DFT results

RPBE//rev-vdW-DF2 predicts that SiH₄(ads) → SiH₃(ads) + H(ads) on Mo₃Si(110) (Si termination, F precoverage 17.7 nm⁻²) (1.35 nm² cell) (remark: the surface itself rearranges; the layer rearranges into a higher form than its reference, and a lower one may exist; the barrier may be too high, as the path starts above the reactants' lowest state) has a transition-state energy relative to the separately adsorbed products of 0.81 eV.